Calculated properties

According to DFT (r2SCAN), Ba₄Rh₃C₅ [C2/m] has a ΔH_f of -0.21 eV/atom.

According to r2SCAN+rVV10, CsK₃Cu₂P₂ [Pm] has a ΔH_f of -0.41 eV/atom.

According to r2SCAN+rVV10, K₆H₂ICl₃ [C2/m] has a ΔH_f of -1.48 eV/atom.

According to r2SCAN+rVV10, Rb₂LiTaTe₄ [Fddd] has a ΔH_f of -0.90 eV/atom.

At the DFT (r2SCAN) level, Na₂CrTi₂S₆ [C2/m] shows a ΔH_f of -1.47 eV/atom.

At the r2SCAN+U level, messelite Ca₂Fe(PO₄)₂·2H₂O shows a ΔH_f of -2.33 eV/atom.

At the r2SCAN+U level, Ra₂MnPuO₆ [Fmmm] shows a ΔH_f of -2.92 eV/atom.

According to r2SCAN+U, NaLi2NpBr8 [P-1] has a ΔH_f of -1.47 eV/atom.

At the DFT (r2SCAN) level, HoErCF2 [P3m1] shows a ΔH_f of -2.76 eV/atom.

At the DFT (r2SCAN) level, LiBiMgO₄ [Imma] shows a ΔH_f of -1.80 eV/atom.

According to DFT (r2SCAN), Zr5Ni [Cm] has a ΔH_f of -0.09 eV/atom.

At the DFT (r2SCAN) level, PdPtCuSn [F-43m] shows a ΔH_f of -0.37 eV/atom.

According to DFT (r2SCAN), Ca₂RhN₂ [C2/m] has a ΔH_f of -0.72 eV/atom.

According to DFT (r2SCAN), Cs₃PdPb₄ [Pmmn] has a ΔH_f of -0.33 eV/atom.

According to DFT (r2SCAN), PdPtCu [I4mm] has a ΔH_f of -0.11 eV/atom.

According to r2SCAN+rVV10, PtIn6Bi2 [P-62m] has a ΔH_f of -0.14 eV/atom.